Simulation summary

At the mBJ level, AgTlI2 (space group I4/mcm) (biaxial ε_∥ = -1%, (001) plane) shows a computed band-gap energy of 2.0 eV.

In experiments on CuInS1.5Se0.5 (alloy, I-42d), the band gap is 1.3 eV (film, spray pyrolysis). According to GGA-PBE, Cu2In2S3Se (space group C2) (-0.5% uniaxial strain along [010]) (remark: doubtful: the gap is so narrow that the bands may be crossed or inverted) has a computed band-gap energy of 0.1 eV.

According to r²SCAN, MnFeNi2 (space group Pmmm) (biaxial ε_∥ = +2%, (001) plane) has a computed band-gap energy of 0.0 eV.

In the lab, unstrained NbC (NaCl type, Fm-3m) shows a band gap of 0 eV (a metal, no gap). According to GGA-PBE, NbC (space group P6_3mc) (lattice parameters set to NbN values) has a computed band-gap energy of 0.0 eV.

According to HSE, La3ScO6 (space group Cm) has a computed band-gap energy of 5.1 eV.

At the GGA-PBE level, ordered Ge0.25Si0.75O2 (space group P3) (biaxial ε_∥ = -1.5%, (0001) plane) shows a computed band-gap energy of 4.6 eV.

According to HSE, BaSrHfPbO6 (space group Pmmm) (on the lattice of BaSrHfTiO6) has a computed band-gap energy of 3.9 eV.

At the HSE level, GeCO4 (space group F-43m) shows a computed band-gap energy of 4.9 eV.

According to LDA, SrAl2ZrO6 (space group P4/mmm) has a computed band-gap energy of 1.7 eV.

According to LDA, tetragonal CsO2 (biaxial ε_∥ = +2%, (001) plane) has a computed band-gap energy of 0.0 eV.

At the GGA-PBE level, HfMoS4 (space group Pm) (biaxial ε_∥ = +2%, (001) plane) shows a computed band-gap energy of 0.0 eV.

According to LAK, HfTi3O8 (space group Pmmm) has a computed band-gap energy of 2.3 eV.